DFT results

Formula, Space group, Case, Method, Remark, Result
a-InGaZnO₄ with 6.9 OH/nm², -, "reaction O-H* + MoO2Cl2 → O-MoO2Cl* + HCl (first ligand exchange), 1.16 nm² supercell", r2SCAN+rVV10, one patch of a glass that a learned potential made, TS distance between the H and Cl atoms that become bonded 1.46 Å; TS distance between the Mo and O atoms that become bonded 1.94 Å; TS bond length of the O–H bond that is cleaved 1.32 Å; TS bond length of the Mo–Cl bond that is cleaved 2.88 Å; lower bound on the magnitude of the imaginary frequency at the transition state 426 1/cm
amorphous In-Ga-Zn oxide (In:Ga:Zn = 2:1:2), -, "In atom (bonded to 4 O and 1 H; to 4 O without the defect; 2.05 Å from the defect) at interstitial H (charge -1; as H on metal; nearest metals Zn at 1.6 Å, In at 2.0 Å, Zn at 2.8 Å, Zn at 3.5 Å and Zn at 3.6 Å)", r2SCAN, "such values missed their lab check, which had only other elements; a learned potential made the glass; usually not the lowest form at this charge", ¹¹⁵In quadrupole coupling C_Q (eQV_zz/h) 263 MHz; electric-field-gradient (EFG) asymmetry η 0.27
zinc-blende cadmium sulfide, #216, Ag_Cd, DD-RSH-CAM, this charge state isn't settled, "nearest-neighbor Ag-S distance (charge state +2) 2.44 Å; Δr(Ag) from the lattice site, q = +2 0.59 Å"
Ag, Fm-3m, "F trapped at a vacancy, F next to 12 Ag, including the vacancy's formation, F taken from HF with release of H2", PBEsol on rescaled r2SCAN geometries, not checked against measurements, E_sol (no ZPE) 1.52 eV
the gas-phase dissociative ionization e⁻ + PhOMe → OPh⁺ + CH3 + 2 e⁻, -, parent molecule: anisole, CCSD(T)//ωB97X-D3(BJ), -, minimum energy thermochemically required for the reaction at 0 K 11.29 eV
CH₃CH₂C* → CH₃CHC* + H* on the Si-terminated Mo₃Si(110) surface, -, -, RPBE//rev-vdW-DF2, not checked against measurements, ΔE_rxn (species adsorbed separately) 0.40 eV
amorphous In-Ga-Zn oxide (In:Ga:Zn = 2:1:3), -, "In atom (neighbours O at 2.11, 2.12, 2.15, 2.21, 2.25 and 2.39 Å; nearest metal Zn at 2.93 Å; 5.15 Å from the defect) at an O vacancy (charge +1; the missing O was bonded to 1 In, 1 Ga and 2 Zn; nearest metals Ga at 1.8 Å, Zn at 2.2 Å, Zn at 2.3 Å, In at 2.5 Å and Zn at 3.5 Å)", r2SCAN, a learned potential made the glass; this form is never the stable one in HSE06, s-projected atomic spin population (PAW sphere) 0.002 electrons; α minus β p-electron population in the atom's PAW sphere 0.001 electrons; local d spin magnetization in the PAW sphere 0.001 electrons
amorphous In-Ga-Zn oxide (In:Ga:Zn = 1:3:6), -, "O atom (bonded to 2 In, 1 Ga and 1 Zn; 3.51 Å from the defect) at an O vacancy (charge +2; the missing O was bonded to 1 Ga and 3 Zn; nearest metals Zn at 2.1 Å, Zn at 2.4 Å, Ga at 2.5 Å, Ga at 2.9 Å and Zn at 3.2 Å)", r2SCAN, "not checked against measurements; a learned potential made the glass; the structure isn't a minimum in HSE06; includes a lasting rearrangement of the glass; without the cell's charged background, about 0.2 eV higher per unit of positive charge; with the core hole its sign may differ", initial-state chemical shift of the O 1s binding energy from its mean in the defect-free film -0.09 eV; initial-state O 1s core-level binding energy shift relative to the same atom in the defect-free structure -0.08 eV
gas-phase reaction AlCl2(OMe) → AlHCl2 + HCHO, -, -, ωB97M(2)//PBE0-D3(BJ), not checked against measurements; the saddle lies below the separated products, ΔH‡_298K for a single step 182.2 kJ mol⁻¹
S substituting for Si at the metastable form of the coincidence interface of Si-terminated NiSi2(111) with O-terminated α-quartz SiO2(0001), -, "Si-site substitutional solute 0.2 Å off the interface plane, 1 solute per 0.88 nm², 7:4 surface-cell ratio, 19.1° in-plane rotation, SiO₂ under 2.4% and 2.4% strain", r2SCAN, "not checked against measurements; an idealized interface, with no sites tried inside the SiO2; the partner has distorted; the clean interface may be only metastable; the two sides sheared, so it depends on the coverage; the solute relaxes over 1 Å off that site", E_seg vs. substitutional solute in bulk NiSi₂ (E_seg < 0: segregation favored) -1.89 eV
Rh(acac)(CO)2 adsorbed on Rh(111) precovered with 1.3 acac per nm², -, "1.57 nm² cell, acac: acetylacetonate", r2SCAN+rVV10//rev-vdW-DF2, the same calculation in rev-vdW-DF2 missed its lab check on clean surfaces; the slab's lower magnetic state isn't used, binding energy to the surface (negative if bound) -3.89 eV; coverage-induced change in adsorption energy from the clean surface (positive if weaker) 0.06 eV
bare GaN(10-10), -, "C atom (in C2H6ClSi; bonded to 3 H and Si; one of 2 alike) of reacted SiMe3Cl (split into C2H6ClSi (on Ga and N) and CH3 (on Ga)), coverage 1.01 per nm²", r2SCAN+rVV10, other products may be lower, d(C–H) 1.09 Å; d(C–Si) 1.86 Å; vertical distance above the highest heavy atom of the adsorbate-free surface 2.8 Å
dissociative electron capture by RuH(PF₃)₂ in the gas phase giving RuH(PF₃) + PF₃⁻, -, -, B2GP-PLYP-D3(BJ)//ωB97X-D3(BJ), not checked against measurements, minimum energy thermochemically required for the reaction at 0 K 2.14 eV
heavily Ga-doped Si₃Ge (P-4m2) with 3.12% substitution on the Ge sublattice (3.8×10²⁰ cm⁻³), -, "ordered alloy, neutral dopants in a periodic supercell, undoped r2SCAN lattice parameters, without SOC", TASK on r2SCAN geometries, not checked against measurements, calculated undoped host band gap 0.756 eV
a-Al₂O₃ (7.2 OH/nm²), -, "reaction WF6 → WF5* + F* at a full inhibitor layer of acetic acid (bound by AcOH + OH* → C2H3O2* + H2O; 5.4 per nm²), less one molecule per cell,, surface cell area 1.11 nm²", r2SCAN+rVV10, "not checked against measurements; a higher saddle may lie on the way; a surface atom is drawn up, over an unknown barrier; one patch of a glass that a learned potential made; the reference layer relaxed to a lower form; the slab has a lower form; the top may be a constrained point on the way into the layer", "energy of the transition state with respect to the separated reactants 1.94 eV; shift of the transition-state energy by the inhibitor, inhibited less uninhibited surface, each at its best site 3.40 eV"
gas-phase reaction P(OEt)3 → PH(OEt)2 + MeCHO, -, -, transition-state theory on r2SCAN-D4//PBE0-D3(BJ), not checked against measurements, log10(k∞/s⁻¹) at 200 °C -13.5; log10(k∞/s⁻¹) at 300 °C -8.9; log10(k∞/s⁻¹) at 400 °C -5.6
Si at the Σ13 (31-40)[0001] STGB in hcp Ru, -, 1 solute atom per 0.83 nm², RPBE, the same calculation in r2SCAN missed its lab check, "E_seg at the most favorable segregation site, relative to a substitutional site in bulk Ru (negative if bound) -1.36 eV"
gas-phase dissociation Hf(NEtMe)⁺ → Hf + NEtMe⁺ (rearranged), -, -, ωB97M-V//ωB97X-D3(BJ), not checked against measurements; an atom's spin-orbit lowering may be too small, dissociation energy D_0 3.20 eV
gas-phase dissociation BCl3(NCMe) → BCl3 + MeCN, -, NCMe: acetonitrile, CCSD(T)//ωB97X-D3(BJ), not checked against measurements, bond dissociation energy (BDE) at 0 K 0.31 eV
"amorphous mixed oxide of indium, gallium and zinc in the atomic proportions 1:1:4", -, "O atom (bonded to 1 In and 3 Zn; 2.87 Å from the defect) at interstitial H (charge -1; as a hydroxyl; nearest metals In at 2.5 Å, Zn at 2.7 Å, Zn at 2.7 Å, Zn at 2.7 Å and Zn at 2.7 Å)", r2SCAN, "not checked against measurements; a learned potential made the glass; metals trap two of the electrons, and in HSE06 such forms are almost never as stable as charge +1; includes a lasting rearrangement of the glass; without the cell's charged background, about 0.2 eV higher per unit of positive charge; with the core hole its sign may differ", initial-state chemical shift of the O 1s binding energy from its mean in the defect-free film -0.31 eV; initial-state O 1s core-level binding energy shift relative to the same atom in the defect-free structure -0.18 eV
Sr-site-substituted SrTiO₃ in the perovskite structure (4 Ba per 8 f.u.), -, "one quasi-random cell, (001) film at +2% biaxial strain, space group Ama2, pseudocubic axes a ≤ b", PBEsol on r2SCAN+rVV10 geometries, not checked against measurements; for one orientation of the dopants, average Born effective charge of Ti along the a axis 5.83 e; ⟨Z*bb⟩ of Ti 5.83 e; average c-axis Born charge of titanium 6.98 e; average Born effective charge of O along the a axis -2.84 e; ⟨Z*bb⟩ of O -2.84 e; average c-axis Born charge of oxygen -3.21 e
gas-phase ion-pair formation e⁻ + BBr3(NCMe) → BBr3⁻ + MeCN⁺ + e⁻, -, NCMe: acetonitrile, CCSD(T)//ωB97X-D3(BJ), not checked against measurements, minimum energy thermochemically required for the reaction at 0 K 11.68 eV
wurtzite AlN with 8.33% Zn and 8.33% Si on the cation sublattice, -, "(0001) film, -3% biaxial strain, one Al₄₀Zn₄Si₄N₄₈ SQS, single-domain", r2SCAN+rVV10, not checked against measurements, "piezoelectric tensor element e33 0.92 C/m²; piezoelectric tensor element e31 -0.76 C/m²; piezoelectric tensor element e15 -0.53 C/m²; effective piezoelectric stress coefficient e31,f of a clamped film -0.99 C/m²"
clean Cr₂O₃(01-12) surface, -, "reaction Cr(acac)* + Hacac(g) → Cr(acac)2* + H* (on O) at a top Cr atom (originally bonded to 5 O), 1.32 nm² supercell", rev-vdW-DF2//r2SCAN+rVV10, not checked against measurements; a state may be metastable; crowded by its periodic images, reaction energy of the ligand's uptake -1.44 eV
NiAl (nickel monoaluminide), #221, "compression ∥ [111], all other σij = 0", r2SCAN, past the first instability in r2SCAN, transverse strain ε⊥ orthogonal to [1-10] and the load under an applied compressive strain of 12% 2.5 %; transverse strain ε⊥ orthogonal to [1-10] and the load under an applied compressive strain of 14% 2.9 %; transverse strain ε⊥ orthogonal to [1-10] and the load under an applied compressive strain of 16% 3.3 %; transverse strain ε⊥ orthogonal to [1-10] and the load under an applied compressive strain of 18% 3.8 %; transverse strain ε⊥ orthogonal to [1-10] and the load under an applied compressive strain of 20% 4.3 %; transverse strain ε⊥ orthogonal to [1-10] and the load under an applied compressive strain of 22% 4.9 %
aqueous cleavage of the Si-O bond of Si(OH)3-OSO2OH (a cluster model of SiO2 in sulfuric acid) by water, -, "associative pathway in pure water, 3 extra explicit H2O", B3LYP-D4/C-PCM, this method missed its lab check, Gibbs free energy increase at 25 °C between the two points that define the ωB97M-V barrier 59.4 kJ mol⁻¹
Ge-Ge bond cleavage by HCl in the germanium cluster model Ge(GeH₃)(OH)₂-GeH₃ in water, -, "1 M pre-complexed etchant, +3 explicit H2O, direct reaction, no adduct formed", B3LYP-D4/C-PCM, this method missed its lab check; ωB97M-V's barriers for Ge and SiGe are far above those from measured etch rates, Gibbs free energy increase at 25 °C between the two points that define the ωB97M-V barrier 134.9 kJ mol⁻¹
electron-induced loss of a singly charged chlorine cation from gas-phase InCl(NH₂)₂ leaving neutral In(NH₂)₂ and 2 free electrons, -, -, B2GP-PLYP-D3(BJ)//ωB97X-D3(BJ), not checked against measurements, minimum energy thermochemically required for the reaction at 0 K 16.89 eV
"fluorinated rutile SnO2(110), with 9.3 F per nm²", -, "reaction Sn* + 4 F* + 2 Sn(acac)2(g) → Sn vacancy + SnF2(acac)2(g) + 2 SnF(acac)(g) at a top Sn atom (originally bonded to 5 O and 1 F), 1.29 nm² cell", HSE06-D3(BJ)//r2SCAN+rVV10, r2SCAN+rVV10 missed its lab check on which materials etch; sensitive to the slab's thickness, net reaction energy per atom removed 4.35 eV
amorphous gallium zinc oxide with an atomic Ga:Zn ratio of 5:1, -, "Zn atom (neighbours O at 1.96, 1.96, 2.00 and 2.12 Å; H at 1.93 Å; nearest metal Ga at 2.83 Å; 1.93 Å from the defect) at interstitial H (charge 0; as H on metal; nearest metals Zn at 1.9 Å, Ga at 2.2 Å, Ga at 2.8 Å, Ga at 2.9 Å and Ga at 3.0 Å)", HSE06 on r2SCAN geometries, a learned potential made the glass; this form is never the stable one in HSE06, s-projected atomic spin population (PAW sphere) -0.007 electrons; α minus β p-electron population in the atom's PAW sphere 0.000 electrons; local d spin magnetization in the PAW sphere 0.030 electrons
c-boron arsenide, -, "arsenic monovacancy (V_As), defect charge +1, carrier-phonon scattering not included", HSE06 (partly with r2SCAN force constants) + T-matrix and Boltzmann transport, "the same calculation in r2SCAN missed its lab check on dopants that give free carriers; from a small supercell, whose images affect the defect strongly; a lower structure may have been missed; this charge state may not be the stable one", defect density required to reduce the lattice thermal conductivity by 10% at room temperature 2.4e+17 cm⁻³; defect density required to reduce the lattice thermal conductivity by 50% at room temperature 2.4e+18 cm⁻³
Al(iPr-amd)Cl2 adsorbed on Al-terminated θ-CuAl2(001), -, "iPr-amd: N,N'-diisopropylacetamidinate", r2SCAN+rVV10//rev-vdW-DF2, the same calculation in rev-vdW-DF2 missed its lab check, "binding energy to the surface (negative if bound) -1.48 eV; energy of formation from Al(s), CH₄(g), NH₃(g), HCl(g) and H₂(g) 2.29 eV"